[DFT (PBEsol)] SbGa2Al4P7 in Imm2, orthorhombic: volume = 22 Å³ per atom
[optPBE-vdW] In2Ga2AsSb3 in R-3m, rhombohedral: volume = 26 Å³ per atom